Calculated properties

DFT (LDA) gives monoclinic Ga3AlSb2As2 [Pm, no. 6] (remark: doubtful: it includes the strain energy of another functional's geometry) a mixing energy relative to Ga3AlAs4 and Ga3AlSb4 in the Pm structure of 17.76 meV/atom.